formula  symmetry  method  result
In3O6Sn  Ia-3, #206  r2SCAN+rVV10, from the optical spectrum  intraband plasma frequency 3.13 eV
LiPd2Be15  P3m1  r2SCAN meta-GGA  line resistivity at 8 nm linewidth and 300 K (square cross-section, r2SCAN with any spin-orbit coupling correction) 46.0 μΩ cm; Drude momentum relaxation time of electrons at 300 K in r2SCAN, with any spin-orbit coupling correction included 16.7 fs; phonon-limited resistivity at 77 K from the Ziman formula (r2SCAN, including any spin-orbit correction) 1.09 μΩ cm; r²SCAN intraband plasma frequency with spin-orbit coupling correction, if any 3.26 eV; phonon-limited temperature coefficient of resistivity α (300 K) 0.511 % per K; resistivity along the most resistive direction divided by that along the least resistive (r²SCAN, any spin-orbit correction included) 2.27